Formula; Space group; Functional; Result
YPd7Sn2; I4/mmm; r²SCAN; "electrons per atom (filled shells, Y 4d) 2.0; band centre from the Fermi level (filled shells, Y 4d) -2.95 eV; electrons per atom (filled shells, Pd 4d) 9.4; band centre from the Fermi level (filled shells, Pd 4d) -2.96 eV; electrons per atom (filled shells, Sn 5s) 1.4; band centre from the Fermi level (filled shells, Sn 5s) -7.92 eV"
copper chromium rhodium selenide (CuCrRhSe4); No. 74; r²SCAN; "electrons per atom (filled shells, Se 4p) 4.5; band centre from the Fermi level (filled shells, Se 4p) -3.37 eV"
intermetallic BaMgPdSn2; No. 129; r²SCAN; "electrons per atom (filled shells, Ba 5p) 6.0; band centre from the Fermi level (filled shells, Ba 5p) -13.50 eV; electrons per atom (filled shells, Pd 4d) 9.4; band centre from the Fermi level (filled shells, Pd 4d) -3.15 eV; electrons per atom (filled shells, Sn 5s) 1.6; band centre from the Fermi level (filled shells, Sn 5s) -7.15 eV"
Zr6C3O2; No. 12; r²SCAN; "electrons per atom (filled shells, Zr 4d) 2.8; band centre from the Fermi level (filled shells, Zr 4d) -3.37 eV; electrons per atom (filled shells, C 2p) 3.3; band centre from the Fermi level (filled shells, C 2p) -3.72 eV; electrons per atom (filled shells, O 2p) 4.9; band centre from the Fermi level (filled shells, O 2p) -6.89 eV"